Calculated properties

When hexagonal CaSiTeO6 in P-6c2 (+3% uniaxial strain along [0001]) is calculated with DFT (PBEsol), the static dielectric constant is 9.9.

When triclinic YSc5WO12 in P1 (-2% biaxial strain in the (001) plane) is calculated with r2SCAN meta-GGA, the static dielectric constant is 26.8.

We ran DFT (PBEsol) on tetragonal MgBeGe2P4 in I-4 (-3.6% biaxial strain in the (001) plane, other dimensions held) (remark: doubtful) and found that its static dielectric constant is 12.3.

Experimentally, unstrained KNbO3 (Amm2) has a static permittivity of 700 (293 K, approximate value). When KNbO3 in Amm2 (-1.2% biaxial strain in the (001) plane) is calculated with DFT (PBEsol), the static dielectric constant is 55.7.

We ran r2SCAN meta-GGA on orthorhombic CsAgSiC in Ama2 and found that its static dielectric constant is 7.8.

We ran DFT (PBEsol) on triclinic ordered Zn1.5Cd0.5As2O7 in P1 and found that its static dielectric constant is 14.2.

We ran PBEsol+D3(BJ)-ATM on Sr2GeO4 in I4/mmm (+2% biaxial strain in the (001) plane) and found that its static dielectric constant is 19.9.

We ran DFT (PBEsol) on orthorhombic ordered RbLi2P0.5Sb0.5 in Pmm2 (remark: doubtful) and found that its static dielectric constant is 11.9.

We ran DFT (PBEsol) on rhombohedral GaAl6P4As3 in R3m (-2% biaxial strain in the (11-20) plane) and found that its static dielectric constant is 11.1.

We ran r2SCAN+D3(BJ) on MgHfO3 in R-3 and found that its static dielectric constant is 13.6.

When orthorhombic ordered Mg0.25Zn0.75Se0.75Te0.25 in Amm2 is calculated with DFT (PBEsol) (remark: doubtful), the static dielectric constant is 9.9.

In experiments on unstrained ZnSe (zincblende, F-43m), the static permittivity is 9.2. When zinc-blende ZnSe in F-43m (-3% uniaxial strain along [001]) is calculated with SOGGA (remark: doubtful), the static dielectric constant is 10.1.